Computed values

harmonic transition-state theory on RPBE//rev-vdW-DF2 predicts that MoF6(a) + SiH3(a) → MoF5(a) + SiH3F(a) on a Mo(110) surface (remark: only an estimate, as no saddle converged) has a 300 °C reverse rate constant per site at unit coverages, log10(k/s⁻¹) of -13.4. harmonic transition-state theory on RPBE//rev-vdW-DF2 gives the reaction CH2OH* → CH2* + OH* on Si-terminated hexagonal MoSi2(10-11) a 300 °C reverse rate constant per site at unit coverages, log10(k/s⁻¹) of -6.3. harmonic transition-state theory on RPBE//rev-vdW-DF2 predicts that the reaction HCl* + O* → OH* + Cl* on Si-terminated C54-TiSi2(111) has a 300 °C reverse rate constant per site at unit coverages, log10(k/s⁻¹) of 9.4. harmonic transition-state theory on r2SCAN+rVV10//rev-vdW-DF2 predicts that the reaction Ru(EtCp)(dmpd)* → Ru(dmpd)* + (EtCp)* on Ru(0001) (dmpd: 2,4-dimethylpentadienyl) (remark: the same calculation in rev-vdW-DF2 missed its lab check on barriers; a lower path, on which other bonds change too, may exist; DFT didn't follow the whole path; the saddle is mainly another motion than the bond's breaking) has a 300 °C reverse rate constant per site at unit coverages, log10(k/s⁻¹) of -19.8 and a log10 of the reactive sticking coefficient at 300 °C of 0.0.